Formula; System; Method; Shortest Si(adsorbate)-Cu(surface) bond length [angstrom]
SiH3(NEt2) adsorbed on bare Cu(111); coverage 1.14 per nm², intact; rev-vdW-DF2; 2.36